DFT results

Within DFT (r2SCAN), the (11-20) facet of PtPdNi2 (#160) (6.7 Å thin film) is found to have a calculated energy gap of 0.00 eV.
V3PO7 (#160) was studied in SevenNet-l3i5 (machine-learned potential), where its lowest ω_opt(Γ) (< 0 if imaginary) equals -66.77 cm⁻¹.
CaNiPd3Ga6 (P-6m2) was studied in DFT (r2SCAN), where its compression modulus equals 114 GPa.
Within DFT (LDA), the (001) facet of Zn4Ga5Al2 (#12) (12.1 Å thin film) (remark: doubtful: it includes the strain energy of another functional's geometry) is found to have an E_surf of 1.11 J m⁻².
V_O^× in BaP2O4H4 (#68) (supercell of 44 atoms) was studied in HSE06+D3(BJ), where its calculated largest eigenvalue gap in the neighborhood of the Fermi level equals 4.806 eV and its calculated electronic gap between occupied and empty levels equals 4.806 eV.
Within hybrid DFT (HSE06), the (10-11) facet of SrLa2 (#164) (9.3 Å thin film) is found to have a calculated energy gap of 0.00 eV.
Within PET-OMat-S (machine-learned potential), Ag_Y in Y3ScO6 (#148) (1 out of 12) is found to have a ΔE_sub of 9.84 eV.
The (10-10) surface of Mg3PdGa2Al3 (P-62m) (5.9 Å film) was studied in DFT (PBEsol), where its density of states within about 0.2 eV of the Fermi energy equals 0.413 states/eV per atom.
The (10-10) facet of VAl5 (#182) (12.6 Å thin film) was studied in DFT (PBEsol), where its density of states within about 0.2 eV of the Fermi energy equals 0.514 states/eV per atom, its spin polarisation of the electronic states near the Fermi level equals -9.20 % and its largest atomic spin magnetic moment equals 2.075 μB.
Hf2ZrSe4 (P1) was studied in PET-MAD-S 1.6 (machine-learned potential), where its mean atomic volume equals 22.2 Å3/atom.
A slab model of the (101) surface of Ag2Cu3 (approximately 8 Å thick) was studied in DFT (PBEsol), where its work function equals 4.45 eV.
V_Sc^× in Sc2SbTe (#166) (pure-element reservoirs, 28-atom supercell) was studied in DFT (r2SCAN), where its energy of formation equals 1.25 eV.
Within hybrid DFT (HSE06), a slab model of the (11-20) surface of BaSrPtSi (thickness t ≈ 11 Å (ordered-cell indices), K substitution at the outermost Ba sites) is found to have a work function of 2.60 eV.
Within DFT (PBEsol), the (001) surface of Fe8Co2Si (C2/m) (11.9 Å film) is found to have an E_surf of 3.15 J m⁻².
WMo3S4Se4 (Imm2) was studied in hybrid DFT (HSE06), where its calculated largest eigenvalue gap in the neighborhood of the Fermi level equals 1.493 eV and its calculated electronic gap between occupied and empty levels equals 1.493 eV.
Within vdW-DF3-opt1, Pt_Al (site 2 of 2) in D022 TiAl3 (1 out of 27) (remark: doubtful: it includes the strain energy of another functional's geometry) is found to have a ΔE_sub of -0.79 eV.
The (010) facet of Ca2CrNbO6 (#14) (5.5 Å thin film) was studied in DFT (r2SCAN) (remark: not the ground state), where its ionization potential equals 4.14 eV.
Within HISS, Fe2Ni3Al3 (#38) (remark: doubtful: it includes the strain energy of another functional's geometry) is found to have a mixing energy relative to Fe5Al3 and Ni5Al3 in the Cmmm structure of -138.9 meV per atom.
Within DFT (r2SCAN), the (10-10) facet of Fe7Co2 (#164) (3.4 Å thin film) is found to have a work function of 4.02 eV.
Within DFT (r2SCAN), the (11-20) surface of Ti2Fe3Sb2 (R3m) (4.2 Å film) is found to have an E_surf of 1.80 J m⁻².
Within DFT (r2SCAN), V_Au^× in Sc4AuSe3 (#13) (pure-element reservoirs, 32-atom supercell) is found to have an energy of formation of 2.07 eV.
The (110) surface of Ta3In (P4/mmm) (7.2 Å film) was studied in BLYP, where its density of states within about 0.2 eV of the Fermi energy equals 1.053 states/eV per atom.
V_Mn^× in MnGeO3 (#63) (pure-element reservoirs, 30-atom supercell) was studied in DFT (r2SCAN) (remark: not the ground state; doubtful: two programs disagree under PBEsol), where its energy of formation equals 3.59 eV.
Ni4Au2CuAg2 (C2/m) was studied in EAM (force field), where its transverse acoustic velocity vT in polycrystalline form equals 1.562 km/s and its Debye temperature from elastic constants equals 218.1 K.
The (11-20) surface of Fe3Co3Ni (R3m) (4.9 Å film) was studied in DFT (PBEsol), where its E_surf equals 2.73 J m⁻².
Within DFT (r2SCAN), CaScSe2 (#129) is found to have a lattice parameter a of 4.016 Å, a cell length c of 11.40 Å, a mass density of 4.390 g/cm^3, an average nearest-neighbour interatomic distance of 2.762 Å and a minimum interatomic distance of 2.690 Å.
PdGa3 (Cmcm) was studied in DFT (PBEsol), where its compression modulus equals 98 GPa.
Cr_Nb^× in Nb2CrMn (#123) (supercell of 32 atoms) was studied in hybrid DFT (HSE06), where its density of states within about 0.4 eV of the Fermi energy equals 0.527 states/eV per atom.
Within MS-PBEl, H_i^× in Ta5AlSi2 (#140) (supercell of 32 atoms) is found to have a density of states within about 0.4 eV of the Fermi energy of 0.277 states/eV per atom.
V_Al^× (site 5 of 5) in In2Al5P5As2 (#160) (pure-element reservoirs, 42-atom supercell) was studied in DFT (r2SCAN), where its energy of formation equals 5.29 eV.
Ga_Si in alpha-FeSi2 (1 out of 16) was studied in r2SCAN-L, where its density of states within about 0.4 eV of the Fermi energy equals 0.343 states/eV per atom.
Within rVV10, Zn_Ga (site 2 of 4) in Ga4Te3S (#164) (1 out of 24) is found to have a ΔE_sub of 0.44 eV.